Within DFT-r2SCAN, an O atom (bonded to 2 In and 1 Ga; to 2 In, 1 Ga and 1 Zn without the defect; 3.06 Å from the defect) at an O vacancy holding two H (charge +2; as one H on metal and a hydroxyl; the missing O was bonded to 2 In and 1 Ga; nearest metals Ga at 1.8 Å, In at 2.3 Å, In at 2.4 Å, Ga at 3.2 Å and In at 3.4 Å) in amorphous InGaZnO4 of low density (5.24 g/cm³) (remark: such values missed their lab check; a learned potential made the glass) is found to have a C_Q(¹⁷O) of 3.28 MHz and a quadrupole asymmetry parameter η of 0.35.